At the DFT (PBEsol) level, Mn6MgInC2 [Fm-3m] (spins alternating (111) planes) shows a volume of 11.5 Å³ per atom.
At the PET-MAD-S 1.6 (machine-learned potential) level, CaMgS2 [P4/mmm] shows an energy relative to the R-3m order of 54.00 meV/atom.
According to PET-OMAD-S (machine-learned potential), orthorhombic ordered W$_{0.5}$Mo$_{0.5}$N [Amm2] has a shear modulus (Hill average) of 119.1 GPa, a Young's modulus (Hill average) of 320.2 GPa, a highest zone-centre vibration of the computed cell of 541.6 cm⁻¹, an energy relative to the P-6m2 order with 25% unlike pairs of 4.257 meV/atom, a Poisson's ratio (Hill average) of 0.344 and a longitudinal speed of sound in a polycrystal of 6.259 km/s.
According to DFT (PBE), trigonal ordered Ga$_{0.375}$Al$_{0.625}$As [P3m1] (P3m1-ordered, unlike-pair fraction 38%) has an energy of formation of -0.43 eV per atom.
At the DFT (PBEsol) level, TiMoN2 [P-6] (+4.5% biaxial strain in the (0001) plane) shows a volume of 11.0 Å³ per atom.
At the PET-OMAD-S (machine-learned potential) level, orthorhombic ordered Sb$_{0.5}$PAs$_{0.5}$Ga [Imm2] shows a bulk modulus of 50 GPa.
At the r2SCAN meta-GGA level, tetragonal Sr$_2$ZrRuO$_6$ [I4/m] ((001) in-plane biaxial strain of -1.5%) shows a net moment of 0.20 μB per atom.
According to DFT-LDA, tetragonal ordered Cd$_{0.5}$Zn$_{0.5}$S [P-4m2] has a density of 4.790 g/cm³, a mean distance to the nearest neighbour of 2.349 Å, a lattice constant a of 3.876 Å, a lattice constant c of 5.582 Å and a mean distance from the S site to its 4 nearest neighbours of 2.391 Å.
According to PET-MAD-S 1.6 (machine-learned potential), trigonal PbGe$_5$C$_6$ [P3m1] has a lowest optical phonon at the zone centre (negative if imaginary) of 59.84 cm⁻¹.
At the PET-OMAD-S (machine-learned potential) level, trigonal ScAlGaN$_3$ [P3m1] shows a shear modulus (Hill average) of 141.0 GPa, a Young's modulus (Hill average) of 349.9 GPa, an elastic constant C11 of 453.4 GPa, an elastic constant C12 of 130.7 GPa, an elastic constant C13 of 91.98 GPa and an elastic constant C33 of 489.3 GPa.
At the r2SCAN meta-GGA level, trigonal TaNbC [P3m1] ((11-20) in-plane biaxial strain of +3%) (remark: doubtful) shows a mean Fermi velocity of 3.068 10⁵ m/s.
At the AM05 level, trigonal ordered Hg$_{0.375}$Zn$_{0.625}$S [P3m1] ((0001) in-plane biaxial strain of +3%) shows a theoretical band gap of 0.74 eV.
At the DFT (PBE) level, B2 AlCo [Pm-3m] shows a density of states within about 0.2 eV of the Fermi level of 0.430 states/eV per atom, a shear modulus (Hill average) of 109.7 GPa, a Young's modulus (Hill average) of 273.6 GPa, an elastic constant C12 of 129.7 GPa, an elastic constant C44 of 141.1 GPa and a Poisson's ratio (Hill average) of 0.247. When it is measured, the Young's modulus is 294 GPa (B2).
According to DFT (PBEsol), PbCdSSe [R3m] has a density of 7.480 g/cm³, a mean distance to the nearest neighbour of 2.816 Å, a lattice constant a of 4.077 Å, a lattice constant c of 19.93 Å and a mean distance from the Cd site to its 6 nearest neighbours of 2.785 Å.
According to DFT (PBEsol), rhombohedral CaFe$_2$HfO$_6$ [R32] (at a pressure of 3 GPa) has a net moment of 0.56 μB per atom.
According to MACE-MPA-0 (machine-learned potential), tetragonal ScSr$_2$NbO$_6$ [P4/mmm] has an elastic constant C44 of 66.41 GPa.